First-principles data

potassium sodium hydride KNa3H4 in Pm-3m, No. 221 by LDA (remark: doubtful: it includes the strain energy of another functional's geometry) → E_mix (ref. NaH and KH, both Fm-3m) 48.47 meV/atom